First-principles data

At the r²SCAN level, CaN2W [P6_3/mmc] shows a mean atomic volume of 11.2 A^3/atom.
According to LDA, Au3K2Tl [Pmma] has an E_f of -0.25 eV atom⁻¹.